Simulation summary

vacancy-compensated, anion-doped Pca2₁ ZrO2 with N on 3.12% of anion sites and 1.56% of O sites empty ((001) film at 0% biaxial strain, Zr32O61N2 cell, lowest unconstrained path found for polarization reversal in 32 formula units) was studied in HSE06 on r2SCAN+rVV10 geometries, where its calculated Eg (at the transition state) equals 4.82 eV.
theta-phase CuAl2, (112)[1-10] symmetric tilt GB, Ge on Al site (area per solute atom of 0.83 nm²) was studied in PBEsol (remark: not checked against measurements; the fracture surfaces are metastable), where its free-surface minus interface segregation energy per solute atom (Rice-Wang, negative = embrittling), with the solute at its as-cleaved surface site equals -0.43 eV.
The removal of one surface atom as MoBr4(g) on Br adsorbed on clean Mo(211), coverage 6.2 nm⁻² (surface area of 0.97 nm² per cell) was studied in RPBE//r2SCAN+rVV10 (remark: not checked against measurements; an upper bound; r2SCAN+rVV10's magnetism here may be an artefact), where its lowest-energy removal cost among the sites examined, any ligands taken off the surface equals 6.43 eV.
Within transition-state theory on rev-vdW-DF2//r2SCAN+rVV10, the reaction O-InMe2* + H2O2 → O-InMe(OMe)* + H2O (oxidant's insertion; following O-H* + InMe3 → O-InMe2* + CH4; the grafted In is bonded to one O and one OH of the surface) on α-cristobalite SiO2(101) with 4.9 single silanols per nm² (1.63 nm² cell) (remark: not checked against measurements; a higher saddle may lie on the way; other bonds change too) is found to have a log10 of the barrier-crossing rate in s⁻¹ per vacant site from the gas phase at 100 °C and 1 Torr of 0.0, a log10 of the barrier-crossing rate in s⁻¹ per vacant site from the gas phase at 200 °C and 1 Torr of 0.3, a log10 of the barrier-crossing rate in s⁻¹ per vacant site from the gas phase at 300 °C and 1 Torr of 0.6, a log10 of the barrier-crossing rate in s⁻¹ per vacant site from the gas phase at 400 °C and 1 Torr of 0.7, a log10 of the rate constant (s⁻¹) for reaction from the adsorbed state at 100 °C of 2.2 and a log10 of the rate constant (s⁻¹) for reaction from the adsorbed state at 200 °C of 4.6.
cubic SrTiO3 (Pm-3m) with Mo/(Mo+Ti) = 12.5% (2.1×10²¹ cm⁻³) (periodic dopants in the neutral charge state, lattice vectors of the r2SCAN-relaxed undoped host, spin-orbit effects omitted) was studied in LAK on r2SCAN geometries (remark: not checked against measurements; its carriers are neither clearly free nor bound), where its VBM energy of the doped crystal relative to the pristine VBM, after alignment at the host cores equals -0.107 eV, its Bloch spectral weight of the VB edge equals 100 %, its VBM weight on Mo equals 0.0 % and its exchange splitting of the valence band maximum (minority minus majority spin) equals 0.004 eV.
Within rev-vdW-DF2, an ordered monolayer of the silanetriol C4H12O3Si (O-H* + R-Si(OH)3 → O-Si(OH)2R* + H2O, R = butyl) on HfO2(001) (monoclinic), hydroxylated, 7.6 bridging OH·nm⁻² (3.79 molecules/nm², 1 per cell) (remark: this kind of calculation missed its lab check; the silanes aren't cross-linked) is found to have a film thickness from the topmost atom of the uncoated substrate to the topmost atom of the monolayer, ignoring hydrogen of 5.4 angstrom.
Zn_Hf near the a-HfO2/a-InGa3Zn2O8 interface (5.6 Å deep in the a-HfO2 layer measured from interface 2, bonded to 7 O) was studied in HISS (remark: one site in one model; includes a wider rearrangement of the stack; involves a charge at which the stack's own anions bond to each other; not converged with the cell's size; the same calculation in HSE06 missed its lab check), where its thermodynamic transition level ε(+2/0) relative to the valence band maximum of amorphous InGa3Zn2O8 equals 1.35 eV and its thermodynamic transition level ε(0/-2) relative to the valence band maximum of amorphous InGa3Zn2O8 equals 1.88 eV.
Within HSE06, a Si atom (bonded to 1 H at 1.46 Å and 3 O at 1.62 to 1.64 Å; bonded to the added H; 2.0 Å into the amorphous SiO2 from the interface) at interstitial H (charge 0; spin moment 1 μB; 1.8 Å into the amorphous SiO2 from the interface) in a stack of SiO2/Si0.5Ge0.5(001) stack with the Si0.5Ge0.5 coherently strained to silicon (remark: one small model of the interface; the alloy is an ordered stand-in) is found to have an IAO atomic charge of silicon in the electronic ground state of 1.59 e.
Within r2SCAN, tetragonal TiO2 (titanium dioxide) (space group P42/mnm) (rutile-type structure, shear on (001) along [010], other stresses relaxed) (remark: not checked against measurements; approximate; only a few wavevectors were tested) is found to have a true stress at the onset of the first instability (soft phonon mode) of 2.97 GPa and a critical engineering shear strain γc for the first lattice instability of 2.3 %.
Within harmonic transition-state theory on optB88-vdW//rev-vdW-DF2, the reaction cyclo[CCHCHCHCH]* → cyclo[CCCHCHCH]* + H* on Al-terminated Ni2Al3(10-11) (remark: the same calculation in rev-vdW-DF2 missed its lab check on barriers; the barrier may be far too high, as the path may not begin at the reactant's lowest pose) is found to have a log10(kf/s⁻¹) at 200 °C of -0.2, a log10(kf/s⁻¹) at 300 °C of 2.1, a log10(kf/s⁻¹) at 400 °C of 3.7 and a log₁₀(k_−1/s⁻¹), reverse step, per site with θ = 1 for each reacting adsorbate, T = 300 °C of -2.5.
A Ga atom (bonded to 4 N at 1.94 to 1.96 Å; 4.3 Å from the defect's centre; 5.9 Å into the Al0.25Ga0.75N from the interface at the metal face (0001) of Al0.25Ga0.75N) at interstitial H (charge +1; 3.9 Å into the Al0.25Ga0.75N from the interface at the metal face (0001) of Al0.25Ga0.75N) in a stack of Si3N4 on the polar faces of Al0.25Ga0.75N was studied in HSE06 ΔSCF (remark: atoms' shifts narrowly missed their lab check; one small model of the interface), where its Ga 2p XPS chemical shift relative to the average binding energy inside defect-free Al0.25Ga0.75N equals 0.27 eV.
The recoil ejection of Al from the surface of a-Al2O3 with F (reconstructed) (surface-normal outward recoil, Al with 3 Al-O / 1 Al-F bonds to the surface, 2.74 Å below the topmost atom, lateral cell 1.11 nm², 0 K) was studied in r2SCAN molecular dynamics (remark: not checked against measurements; a learned potential made the glass), where its estimated outward kinetic energy Ek retained by the aluminum atom after ejection by a recoil of 24.29 eV equals 4.99 eV.
gaseous BiMe3 (name: trimethylbismuth) was studied in G0W0@ωB97X-D3(BJ)//ωB97X-D3(BJ), where its binding energy of occupied level 1, counted from the highest, with levels of like energy grouped equals 8.7 eV.
The 60 Ga atoms in amorphous Ga-Zn-O with Ga:Zn = 5:1 (pristine structure from quench run 7) was studied in r2SCAN with semicore states (remark: such values missed their lab check; a learned potential made the glass), where its mean absolute ⁷¹Ga quadrupolar coupling constant C_Q over all sites equals 18.3 MHz, its average absolute ⁷¹Ga NQCC (C_Q) across the 41 sites bonded to 4 O atoms equals 17.7 MHz, its average absolute ⁷¹Ga NQCC (C_Q) across the 16 sites bonded to 5 O atoms equals 18.9 MHz and its average absolute ⁷¹Ga NQCC (C_Q) across the 3 sites bonded to 6 O atoms equals 23.0 MHz.
Within r2SCAN molecular dynamics, one impact of a neutral 12 eV H atom on bare silicon (100) with p(2×2) dimer buckling (incidence along the surface normal, impact parameter 1.79 Å with respect to first-layer Si and 0.84 Å with respect to Si at 1.4 Å depth, surface temperature 0 K, depth counted downward from the top host atom) (remark: one trajectory, not a mean) is found to have a slab KE at t = 0.2 fs of 0.00 eV, a slab KE at t = 1.5 fs of 0.00 eV, a slab KE at t = 2.8 fs of 0.00 eV, a slab KE at t = 4 fs of 0.00 eV, a slab KE at t = 5.3 fs of 0.01 eV and a slab KE at t = 6.6 fs of 0.03 eV.
An N atom (in C4H13N2OSn; bonded to 2 C and Sn) of the adsorbed product of the step O-Sn(NMe2)3* + H2O → O-Sn(NMe2)2(OH)* + HNMe2 (earlier: Sn(NMe2)4 binds at O-H and loses NMe2 as HNMe2) on amorphous InGaZnO4 with 6.9 OH per nm² (coverage 0.86 per nm²) was studied in r2SCAN+rVV10 (remark: one small patch, and a learned potential made the glass; the surface is metastable, as it has a lower form; the product may have lower forms), where its minimum bond distance r_min(N–C) equals 1.45 angstrom, its length of the longest nitrogen–carbon bond equals 1.46 angstrom, its r(N-Sn) equals 2.05 angstrom and its height relative to the topmost heavy atom of the surface before adsorption equals 2.3 angstrom.